First-principles data

PdNi2Al3 in P4/mmm was studied in DFT (PBEsol), where its mean atomic volume equals 12.5 Å3/atom.